Calculated properties

transition-state theory on HSE06-D3(BJ)//r2SCAN+rVV10 predicts that the etch step (*N)2(*NH)SiF + HF(g) + NH3(g) → (*N)2SiF2···*NH2 + NH3(g) (HF adding across the Si-N back bond (to *NH), with NH3 as the proton's relay) on a-Si₃N₄ (4.3 F nm⁻², 4.3 NH nm⁻²) (Si with F at 1.59 Å and N at 1.69, 1.80 and 1.84 Å in the initial state, 1.16 nm² per cell) (remark: r2SCAN+rVV10 missed its lab check on barriers; its edge-sharing tetrahedra may be unusually reactive; one patch of a glass that a learned potential made; one site of one small amorphous model; other bonds change too; the surface is metastable, as it has a lower form) has a log₁₀ of the surface reaction rate constant k (s⁻¹) from the adsorbed state at 25 °C of 1.9, a log₁₀ of the surface reaction rate constant k (s⁻¹) from the adsorbed state at 250 °C of 6.5 and a log₁₀ of the surface reaction rate constant k (s⁻¹) from the adsorbed state at 600 °C of 8.9.